First-principles data

* Sc4AgAl3 (P4/mmm, no. 123): r2SCAN meta-GGA DOS(EF) 0.71 per eV per atom
* CoAlO3 (R-3, no. 148): r2SCAN+U shifted to the HSE06 gap direct absorption onset at α = 1 μm⁻¹ 4.48 eV, theoretical absorption onset energy minus bandgap 0.01 eV, direct absorption onset at α = 10 μm⁻¹ 4.63 eV, absorption coefficient at 589 nm from direct transitions 0.00 per μm, ideal solar conversion efficiency of a 0.5 micron thick PV cell without phonon-assisted absorption 0.0 %
* NaAg2IrCl6 (R-3, no. 148): r2SCAN meta-GGA n-type DOS effective mass 7.7 mₑ, effective conduction band density of states (300 K) 5.3e+20 per cm³, ΔE to next CB 0.10 eV, effective mass (holes) 2.9 mₑ, hole DOS mass mdh 6.4 mₑ, Nv at room temperature 4.1e+20 per cm³
* YMg2Ag (Cmcm, no. 63): r2SCAN meta-GGA (remark: metallic, and in good metals electrons carry most of the heat) bulk modulus divided by modulus of rigidity 3.00, compressional wave velocity 4.27 km s⁻¹, vt 2.05 km s⁻¹, average sound speed v_avg 2.30 km s⁻¹, Debye temperature 240 K, lower limit of lattice thermal conductivity 0.57 W/(m K)
* Ca3Ce2NpN6 (C2/m, no. 12): r2SCAN meta-GGA shortest Np–N bond length 2.38 Å, shortest Ce–N bond length 2.42 Å, shortest Ca–N bond length 2.58 Å
* C15H13ClN2O (P21, no. 4): r2SCAN+rVV10 per-atom electron population of the occupied N(2p) states 3.8, barycentre of the filled part of the N 2p band referenced to the valence band edge Ev -4.28 eV, per-atom electron population of the occupied Cl(3p) states 5.1, barycentre of the filled part of the Cl 3p band referenced to the valence band edge Ev -3.13 eV
* Ba2MgNiIn6 (R-3m, no. 166): r2SCAN meta-GGA Ba 5d contribution to N(EF) in states per eV per Ba atom 0.40, Ni 3d contribution to N(EF) in states per eV per Ni atom 0.45, In 5s contribution to N(EF) in states per eV per In atom 0.078, In 5p contribution to N(EF) in states per eV per In atom 0.33
* Mg3Pd2Zn2Ga4 (P-3m1, no. 164): r2SCAN meta-GGA bandwidth of hyperbolic dispersion 0.00 eV, average interband dielectric loss factor ε″ over the 800–2500 nm band 45
* Sb2O2BrCl (P4mm): r2SCAN+rVV10 electron effective mass m* 0.37 mₑ
* ScPdAuIn (F-43m, no. 216): r2SCAN meta-GGA elastic tensor component C11 142 GPa, elastic tensor component C12 116 GPa, elastic tensor component C44 58.3 GPa
* UPdSb2 (P4/nmm, no. 129): r2SCAN meta-GGA U 6d contribution to N(EF) in states per eV per U atom 0.38, U 5f contribution to N(EF) in states per eV per U atom 0.93, Pd 4d contribution to N(EF) in states per eV per Pd atom 0.27, Sb 5s contribution to N(EF) in states per eV per Sb atom 0.021, Sb 5p contribution to N(EF) in states per eV per Sb atom 0.29
* antiperovskite Co3InN: r2SCAN meta-GGA ħω_p 2.83 eV, Fermi velocity vF (rms) 3.34 ×10⁵ m/s, product of electrical resistivity ρ and carrier mean free path λ 22.4 ×10⁻¹⁶ Ω m², transport spin polarisation 23 %